{"formula": "cleavage of acac* into CH3CCHC(CH3)O* and O* on Co/Si-terminated CoSi2(110)", "case": "acac: acetylacetonate", "xc": "rev-vdW-DF2", "carbon-oxygen distance in the activated complex (bond being broken) [angstrom]": 1.78, "magnitude of the imaginary frequency at the transition state in the rigid-slab approximation [cm-1]": 384, "Q_ads^TS (Bader, net) [e]": -2.72, "ΔZPE‡ (forward) [eV]": -0.08}